Calculated properties

orthorhombic B3PN2 (Cmcm) was studied in GW (G0W0 from HSE06), where its calculated band gap equals 2.0 eV. Within PET-OMAD-S (machine-learned potential), a (11-20) slab of trigonal Mg6Pd2Zn (P-3m1) (9.2 Å thick) is found to have a surface energy of 0.8 J/m2. A neutral Si-site vacancy (VSi) (site 3 of 8) in monoclinic Si2CGe (Cm) (simulation box of 48 atoms) was studied in DFT (r2SCAN), where its density of states within about 0.4 eV of the Fermi level equals 0.159 states/eV per atom. Within PET-MAD-S 1.6 (machine-learned potential), a (110) slab of tetragonal Ru3GeSi2 (P4/mmm) (8.3 Å thick) is found to have a surface energy of 1.7 J/m2. TaRuSi (P21/m) was studied in DFT (PBEsol), where its density of states within about 0.4 eV of the Fermi level equals 0.627 states/eV per atom. Within DFT (r2SCAN), the neutral N interstitial (N_i) in trigonal Sc3Zn2Ga (P-3m1) (36-atom simulation cell, with respect to the elemental phases) is found to have a formation energy of -2.0 eV. Within AM05, C on the P site (CP) in monoclinic Cs2PtP2 (C2/c) (substitution level 1/12) is found to have a net spin moment of the cell of 0.999 μB and a largest spin moment on one atom of 0.138 μB. Within DFT (r2SCAN), W on the Si site (WSi) in cubic SiC2N4 (Pn-3m) (substitution level 1/8) is found to have a calculated widest gap near the Fermi level of 1.970 eV and a calculated gap between filled and empty levels of 1.254 eV. A neutral N interstitial in YAg2Si2 (I4/mmm) (25-atom cell) was studied in MS-PBEl, where its density of states within about 0.4 eV of the Fermi level equals 0.234 states/eV per atom. orthorhombic Ca2MgS3 (Immm) was studied in HISS, where its calculated smallest direct gap equals 4.791 eV and its hole mass (harmonic mean over directions) equals 0.546 m_e. A (110) slab of tetragonal Sc2IrAl (P4/mmm) (11.6 Å thick) was studied in DFT (PBEsol), where its surface energy equals 1.6 J/m2. monoclinic dysprosium niobate (C2/c) was studied in DFT (PBEsol), where its volume equals 12 Å³/atom.